| crystal | symmetry | case | method | result |
|---|---|---|---|---|
| Ti2Ir2Co2ZnIn | P-4m2, no. 115 | - | optB88-vdW | D(E) averaged from about 0.4 eV below to about 0.4 eV above EF 0.515 states/eV per atom; near-EF spin polarization 29.38 %; maximum local spin moment 0.555 μB |
| GaAl2N2P | P3m1, no. 156 | - | r2SCAN+SOC | D(E) averaged from about 0.4 eV below to about 0.4 eV above EF 0.038 states/eV per atom |
| α-MoB2 | - | - | BEEF-vdW | D(E) averaged from about 0.4 eV below to about 0.4 eV above EF 0.515 states/eV per atom |
| LaCuZnGa2 | I-4m2, no. 119 | - | LDA | D(E) averaged from about 0.4 eV below to about 0.4 eV above EF 0.417 states/eV per atom |
| CaYPt2 | Fm-3m, no. 225 | - | LDA | D(E) averaged from about 0.4 eV below to about 0.4 eV above EF 0.434 states/eV per atom |
| Ta2NbAl9 | I4/mmm, no. 139 | neutral antisite Al on the Nb sublattice (Al_Nb), cell size N_atoms = 48 | HSE06 | D(E) averaged from about 0.4 eV below to about 0.4 eV above EF 0.198 states/eV per atom |
| ordered Ta0.5Nb2.5In | I4/mmm, no. 139 | - | optB88-vdW | D(E) averaged from about 0.4 eV below to about 0.4 eV above EF 0.686 states/eV per atom; mixing energy relative to Ta3In and Nb3In in the P4/mmm structure -7.842 meV per atom |
| antiperovskite Ca3GeN | - | - | r2SCAN | D(E) averaged from about 0.4 eV below to about 0.4 eV above EF 0.639 states/eV per atom |
| Mg4AuZn3 | R-3m | - | AM05 | D(E) averaged from about 0.4 eV below to about 0.4 eV above EF 0.301 states/eV per atom |
| YPtAs | P63/mmc | neutral As interstitial, 36-atom cell | HSE06 | D(E) averaged from about 0.4 eV below to about 0.4 eV above EF 0.171 states/eV per atom |
| α-Li2IrO3 | C2/m | Rh substituting for Ir, 1 in 6 | PBEsol | D(E) averaged from about 0.4 eV below to about 0.4 eV above EF 0.309 states/eV per atom |
| VNi2Al | P4/mmm, no. 123 | - | LDA | D(E) averaged from about 0.4 eV below to about 0.4 eV above EF 0.892 states/eV per atom |
| Pt5CuP | P4/mmm | neutral N interstitial, 28-atom cell | r2SCAN | D(E) averaged from about 0.4 eV below to about 0.4 eV above EF 0.558 states/eV per atom |
| TaSi2 | P3212, no. 153 | La substitutional on Ta (La_Ta), 1 out of 9 | vdW-DF2 | D(E) averaged from about 0.4 eV below to about 0.4 eV above EF 0.297 states/eV per atom |
| Sc3TaNb2C6 | C2/m, no. 12 | neutral antisite Nb on the Sc sublattice (Nb_Sc) (site 2 of 2), cell size N_atoms = 36 | HISS | D(E) averaged from about 0.4 eV below to about 0.4 eV above EF 0.114 states/eV per atom |
| HfNbV2C4 | R3m | - | MGGAC | D(E) averaged from about 0.4 eV below to about 0.4 eV above EF 0.386 states/eV per atom |
| Ti3AuH3 | Pm-3n, no. 223 | Ga substitutional on Au (Ga_Au), 1 out of 4 | SG4 | D(E) averaged from about 0.4 eV below to about 0.4 eV above EF 0.574 states/eV per atom |
| Ca3Pt2Ge3 | P21/m | neutral Ca vacancy (9-fold site), 32-atom cell | mBEEF | D(E) averaged from about 0.4 eV below to about 0.4 eV above EF 0.478 states/eV per atom |
| Zr9Mo4O3 | P63/mmc | N substituting for O, 1 in 6 | PBEsol | D(E) averaged from about 0.4 eV below to about 0.4 eV above EF 0.703 states/eV per atom |
| La3Rh18Ga2Si10 | C2, no. 5 | dopants on nearby sites | SOGGA | D(E) averaged from about 0.4 eV below to about 0.4 eV above EF 0.392 states/eV per atom |
| SrCeI4 | C2/c, no. 15 | - | r2SCAN | D(E) averaged from about 0.4 eV below to about 0.4 eV above EF 0.428 states/eV per atom; near-EF spin polarization 75.33 %; maximum local spin moment 1.592 μB |
| CaAu2AgZn2 | P-3m1, no. 164 | Li substitutional on Zn (Li_Zn), 1 out of 12 | HSE06 | D(E) averaged from about 0.4 eV below to about 0.4 eV above EF 0.332 states/eV per atom |
| Yb2InGe2 | P4/mbm, no. 127 | - | SOGGA | D(E) averaged from about 0.4 eV below to about 0.4 eV above EF 0.446 states/eV per atom |
| Ba4Ag2Ga | R-3m, no. 166 | neutral antisite Ag on the Ga sublattice (Ag_Ga), cell size N_atoms = 28 | HSE06 | D(E) averaged from about 0.4 eV below to about 0.4 eV above EF 0.677 states/eV per atom |